## LaSc<sub>3</sub>Ag<sub>2</sub> [P4/mmm, no. 123]
r²SCAN results
volume-normalized absorption cross section of a small nanosphere in water (400–700 nm): 23 μm²/μm³
volume-normalized absorption cross section of a small nanosphere in water (700–1350 nm): 6.0 μm²/μm³